Computed values

* FePd3 intermetallic (space group No. 166): r2SCAN (remark: metallic, and in good metals electrons carry most of the heat) B/G ratio 2.91, longitudinal sound velocity 4.90 km s⁻¹, shear sound velocity 2.38 km s⁻¹, mean sound velocity vm 2.67 km s⁻¹, T_Debye 327 K, minimum lattice thermal conductivity κ_min 0.91 W m-1 K-1